Computed values

r2SCAN predicts that substitutional As on the N site (AsN) in Hf$_{2}$ZrAgN (No. 10) (substitution level 1/6) (remark: doubtful) has a substitutional energy of 5.28 eV.

r2SCAN predicts that substitutional B on the N site (BN) (site 2 of 2) in Ti$_{7}$C$_{3}$N$_{4}$ (No. 166) (8.33% B-doped) has an a of 3.030 Å, a c-axis lattice parameter of 51.92 Å, an average of the 6 shortest interatomic distances from the doping site of 2.176 Å and a relative change in volume per atom of 0.824 %.